Computed values

- a-SiO2 model A O diffusion path O→Si⁴⁺→O (site 40, θ(Si-O-Si) = 128° and 128°): DFT-HSE06 activation energy for migration 1.44 eV